Within r2SCANh, Ag24P7NSe32 (space group Cm, No. 8) is found to have a net spin moment of 0.0 μB/atom.
3R-TaSe2 was studied in r2SCAN+rVV10, where its formation energy equals -0.9 eV/atom.
Within r2SCAN+rVV10, a (221)-oriented surface of high carnegieite (NaAlSiO4) (remark: perhaps lowered by a distortion) is found to have a γ_surf of 1.5 J/m2.
Ti2Sn (space group P-62m) was studied in r2SCANh (remark: the magnetic order is undecided), where its net spin moment equals 0.0 μB/atom.